Compound; Symmetry; Method; per-atom electron population of the occupied K(3p) states; DOS-weighted average of E − E_VBM over occupied K 3p states [eV]; per-atom electron population of the occupied Cu(3d) states; DOS-weighted average of E − E_VBM over occupied Cu 3d states [eV]; per-atom electron population of the occupied H(1s) states; DOS-weighted average of E − E_VBM over occupied H 1s states [eV]
KCu2H3; Cmcm; DFT-r2SCAN; 6.0; -14.29; 9.8; -2.28; 1.4; -4.53